- PdFeTiSi2 (#119), in the unit cell of ZrFePdSi2: WC D(E) averaged from about 0.2 eV below to about 0.2 eV above EF 0.714 states/eV per atom
- D022 Al3Ti (#139), 1.5 GPa: DFT (LDA) D(E) averaged from about 0.2 eV below to about 0.2 eV above EF 0.421 states/eV per atom, Fermi velocity averaged over the Fermi surface 4.667 10⁵ m/s
- wurtzite AlN (#186), +3.38% shear, axes [1-100] and [0001]: DFT-PBEsol lowest optical phonon frequency at Γ (imaginary shown as negative) 235.0 1/cm, mean electronic dielectric constant ε∞ 4.571, orientationally averaged refractive index in the long-wavelength limit 2.138 [experiment: unstrained AlN (P63mc): electronic permittivity 4.6; unstrained AlN (wurtzite, P63mc): refractive index 2.15 (300 K, infrared)]
- HgCsBr3 (#221), uniaxial strain ε = -3% along [111]: PET-MAD-S 1.6 (machine-learned potential) strain energy per atom 3.011 meV atom⁻¹, uniaxial stress (+ tensile, − compressive) -0.908 GPa